Simulation summary

P42/nmc tetragonal Hf<sub>0.5</sub>Zr<sub>0.5</sub>O<sub>2</sub>, Y on 12.5% of cation sites, compensating O vacancies on 3.12% of O sites, Hf<sub>14</sub>Zr<sub>14</sub>Y<sub>4</sub>O<sub>62</sub> SQS supercell, one configuration, matched to the polar phase's (001) plane at +2% biaxial strain, own lowest-energy orientation
functional: HSE06 on r2SCAN+rVV10 geometries
remark: not checked against measurements; the tetragonal cell is distorted, and is tetragonal only on average
calculated E<sub>g</sub> (counting any defect levels): 5.5 eV

[Al(C<sub>7</sub>H<sub>5</sub>O<sub>2</sub>)(H<sub>2</sub>O)<sub>5</sub>]2+ in water, octahedral, singlet, ligand bound by 1 carboxyl O; ligand, in any protonation state: benzoate
functional: ωB97M-V/SMD//B3LYP-D4 with no outer waters
HOMO energy: -9.619 eV
LUMO energy (may be a diffuse state): 0.309 eV
solvation energy ΔE<sub>solv</sub> in implicit solvent: -943.9 kJ mol⁻¹
μ (center-of-mass origin): 26.75 D

gaseous MoCl4(NCMe)⁺, doublet, cation of: (acetonitrile)tetrachloromolybdenum
functional: ωB97X-D3(BJ)
largest ∠Cl–Mo–N: 180 °

clean Ru(0001), reaction Ru(chd)(CO)3 → Ru(chd)(CO)3* (between the inhibitors; Ru(chd)(CO)3 = tricarbonyl(1,3-cyclohexadiene)ruthenium) at a full inhibitor layer of butanal (bound by butanal → C4H7O* + ½ H2; 3.8 per nm²), less one molecule per cell,, supercell area of 1.57 nm²
functional: rev-vdW-DF2//r2SCAN+rVV10
remark: not checked against measurements; the inhibitors move aside, over an unknown barrier; the top may be a constrained point on the way into the layer
energy of the transition state with respect to the separated reactants: 0.19 eV
E<sub>a</sub> from the adsorbed state: 0.68 eV

lithium- and hafnium-codoped wurtzite GaN, with 4.17% and 8.33% of cation sites occupied, respectively, single-domain, fully relaxed Ga<sub>42</sub>Hf<sub>4</sub>Li<sub>2</sub>N<sub>48</sub> supercell, one special quasi-random structure
functional: r2SCAN+rVV10
clamped-ion piezoelectric constant e33: -0.89 C/m2
ionic contribution to the piezoelectric coefficient e33: 1.90 C/m2
clamped-ion C33: 430 GPa

*CCN → *C2 + *N on RuAl(100) (Al-terminated)
functional: RPBE//rev-vdW-DF2
remark: a much lower path may exist
energy barrier for the surface reaction from the adsorbed initial state: 2.62 eV

the gas-phase dissociative electron attachment e⁻ + MoH(CO)2 → Mo(CO)2 + H⁻
functional: PBE0-D3(BJ)//ωB97X-D3(BJ)
remark: not checked against measurements; a ground state's spin is unsure
thermodynamic threshold energy at 0 K: 2.12 eV

bare Cu(111), reaction [C6H13S]* + HfCp(NMe2)3 → NMe2* + [C6H13S]Hf(C5H5)(NMe2)2 (HfCp(NMe2)3 = (cyclopentadienyl)tris(dimethylamido)hafnium) at a full inhibitor layer of hexanethiol (bound by HexSH → C6H13S* + ½ H2; 6.1 per nm²), 1.48 nm² cell
functional: rev-vdW-DF2//r2SCAN+rVV10
remark: not checked against measurements; a structure isn't fully relaxed; a surface atom is drawn up, over an unknown barrier; from a constrained structure, not a true saddle
energy of the transition state with respect to the separated reactants: 3.04 eV
E<sub>a</sub> from the adsorbed state: 3.46 eV

Si-O bond breaking by F⁻(aq) in a cluster model of hydrogen silsesquioxane (SiH<sub>3</sub>-OSiH<sub>3</sub>), associative pathway, 3 additional explicit waters, etchant concentration 1 mol/L
functional: DLPNO-CCSD(T)/CBS//B3LYP-D4 plus ωB97M-V/SMD solvation
remark: this method missed its lab check
complexation free energy at 25 °C (reactant complex minus separated reactants): 41.4 kJ mol⁻¹
Gibbs free energy of the intermediate (adduct) relative to the separated reactants at 25 °C: 26.7 kJ mol⁻¹
G(product complex) − G(separated reactants) at 25 °C: 45.8 kJ mol⁻¹

aqueous half-reaction [SnF2(H2O)4]²⁺ + 2 e⁻ ⇌ [SnF2(H2O)] + 3 H2O
functional: r2SCAN-D4/SMD//B3LYP-D4 with 12 explicit outer waters
remark: the method's mean absolute error on like measurements is 0.30 V
standard half-cell reduction potential versus SHE: 0.09 V

clean NiO(100) surface, reaction Ni* + NbF5(g) → [1 Nb in Ni's place, with 3 F adsorbed]* + NiF2(g) at a top Ni atom (originally bonded to 5 O), cell area 1.38 nm²
functional: ωB97M-V//r2SCAN+rVV10
remark: not checked against measurements
conversion reaction energy: 0.96 eV

a 3-atom Sn cluster on α-cristobalite SiO2(101) with 4.9 F per nm², lowest form found, unreacted with the surface
functional: rev-vdW-DF2
remark: the same calculation in r2SCAN+rVV10 missed its lab check; the program warned about an electronic state
cohesive energy per atom of the adsorbed cluster, including its bonding to the surface, vs. free atoms (positive = bound): 1.99 eV

amorphous InGaZnO_x (In/Ga/Zn molar ratio 2/1/1), O atom (bonded to 1 In and 3 Zn at 1.98 to 2.12 Å), no defects, quench #6
functional: r2SCAN with semicore states
remark: such values missed their lab check; a learned potential made the glass
C_Q(¹⁷O): -1.84 MHz

wurtzite Al0.67Sc0.33N with Ca on 2.08% of the cation sites and O on 2.08% of the anion sites, stress-free, one quasi-random Al31Sc16CaN47O cell
functional: DFT (LDA)
remark: not checked against measurements
a lattice parameter: 3.263 Å
c: 4.903 Å

the aqueous conversion of [In(NH2OH)(OH)(H2O)4]²⁺ (octahedral, singlet, ligand bound by 1 O on N, protonated at amine N) to [In(NH2OH)(OH)(H2O)5]²⁺ (pentagonal bipyramidal, singlet, ligand bound by 1 amine N, protonated at O on N), balanced by liquid water; ligand, in any protonation state: hydroxylamine
functional: PBE0-D3(BJ)/SMD//B3LYP-D4 with no outer waters
remark: not checked against measurements
change in standard Gibbs free energy at 25 °C: 29.4 kJ mol⁻¹

appearance of Cl⁺ from gaseous MoCl<sub>5</sub> under electron impact (co-products: MoCl<sub>4</sub> + 2 e⁻)
functional: B2GP-PLYP-D3(BJ)//ωB97X-D3(BJ)
remark: not checked against measurements
thermodynamic threshold energy at 0 K: 14.90 eV